{"formula": "(110)-oriented Zn1 Zr3 surface", "sg": "Pm-3n, cubic", "case": "outermost layer Zn, subsurface Zr and, on the other side, outermost layer Zr, subsurface Zr and Zr", "xc": "r²SCAN", "surface energy γ̄ (mean of top and bottom surfaces) [J/m²]": 1.91, "directionally averaged mean tensile surface stress f [N/m]": 1.1}
{"formula": "(001)-oriented N2 Pr4 Te3 surface", "sg": "Pnma, orthorhombic", "case": "outermost layer Te, subsurface Pr, from the bulk band edges", "xc": "r2SCAN+rVV10", "remark": "4f levels left out", "ionization potential (IP) [eV]": 4.2}
{"formula": "Cd1 N3 O6 Tl1", "sg": "R3, rhombohedral", "case": "Cd self-interstitial (Cd_i), host decomposition products as atomic reservoirs", "xc": "r2SCAN with HSE06 band edges", "remark": "further charges may be stable", "formation energy with the Fermi level at midgap [eV]": 3.42}
{"formula": "B5 I1 Mg8 N10", "sg": "Imma, orthorhombic", "case": "Ho incorporated on the Mg sublattice (Ho_Mg), 8i site at (0.2, 0.25, 0.03)", "xc": "r2SCAN with HSE06 band edges", "remark": "further charges may be stable", "non-4f unpaired-electron count for net charge +1": 0.00, "non-4f unpaired-electron count for net charge 0": 1}
{"formula": "(101)-oriented Nb4 Si3 V1 surface", "sg": "I4/mcm, tetragonal", "case": "outermost layer Nb, subsurface Si", "xc": "r²SCAN", "tensile surface stress τ averaged over in-plane directions [N/m]": 1.0}
{"formula": "Pb3SI3Br", "sg": "P21/m", "case": "(10-1) surface, ending in I (out of PbIBr) over PbBr (out of PbIBr) and Pb, from the bulk band edges", "xc": "r2SCAN+rVV10", "ionization potential (IP) [eV]": 6.2}
{"formula": "wurtzite gallium mononitride", "sg": "P63mc, hexagonal", "case": "C-vacancy pair (C_Ga–Va_N)", "xc": "HSE06", "remark": "C_Ga–v_N can rearrange into a lower defect; shallow levels aren't counted", "highest thermodynamically stable charge state [e]": 4, "most negative stable charge state [e]": 0}
{"formula": "hafnon (hafnium(IV) silicate)", "case": "vacancy-vacancy pair (Va_O–Va_Si)", "xc": "HSE06", "remark": "v_O–v_Si can rearrange into a lower defect; v_Si(0) can rearrange into a lower defect; v_Si can rearrange into a lower defect", "E_b (energy released on pairing) for neutral defects [eV]": 6.12}
{"formula": "Mn0.25Mg0.75CuSb", "sg": "F-43m, cubic", "case": "random substitutional alloy", "xc": "r²SCAN", "mixing enthalpy [meV atom⁻¹]": 2.2, "alloy interaction parameter [eV per shared site]": 0.035, "D_calc [g/cm³]": 6.17, "excess volume relative to Vegard's law [%]": 0.0}
{"formula": "stannite CZGeSe", "sg": "I-42m, tetragonal", "case": "neutral vacant Cu site (Va_Cu), Cu-rich", "xc": "r²SCAN", "ΔE_f without atomic relaxation [eV]": 0.38}
{"formula": "SrHgSn", "sg": "P63mc", "case": "(10-10) surface, ending in half a plane of Sr over HgSn", "xc": "r²SCAN", "outward relaxation of surface Sr atoms relative to the slab center [Å]": -0.32}
{"formula": "Al4 P6 S18", "sg": "C2, monoclinic", "case": "Cl incorporated on the S sublattice (Cl_S), 4c position, (x, y, z) = (0.08, 0.02, 0.76), growth chemical potentials minimizing the defect's E_form", "xc": "r2SCAN+rVV10 with HSE06 band edges", "remark": "further charges may be stable", "formation energy with the Fermi level at midgap [eV]": 1.27}
{"formula": "(111)-oriented Mg2 N3 Ta1 surface", "sg": "C2/m, monoclinic", "case": "outermost layer MgTaN2, subsurface N", "xc": "r²SCAN", "tensile surface stress τ averaged over in-plane directions [N/m]": 1.0}
{"formula": "monoclinic zirconium oxide", "case": "Ga-Sr pair (Ga_Zr–Sr_Zr)", "xc": "HSE06", "remark": "shallow levels aren't counted", "most negative stable charge state [e]": -3}
{"formula": "(01-11)-oriented Ba3 O9 Ti1 Zr2 surface", "sg": "P-3m1, trigonal", "case": "outermost layer Ba3O3, subsurface Zr2TiO6 and, on the other side, outermost layer Zr2TiO6, subsurface Ba3O3", "xc": "r²SCAN", "surface energy γ̄ (mean of top and bottom surfaces) [J/m²]": 1.15, "E − E_VBM of occupied surface states [eV]": 0.95, "directionally averaged mean tensile surface stress f [N/m]": 2.0}
{"formula": "Ag1 P2 Sc1 Se6", "sg": "P-31c, trigonal", "case": "I incorporated on the Se sublattice (I_Se)", "xc": "HSE06", "remark": "further charges may be stable", "(+/-) charge transition level above the VBM [eV]": 1.19, "(+/-) charge transition level below the CBM [eV]": 1.20}